Simulation summary

* c-boron monoarsenide, Ge_B, in its lowest form at each charge: r2SCAN (remark: not checked against measurements) elastic dipole P at charge 0, with Pij = P δij (positive for expansion of the host) 13.8 eV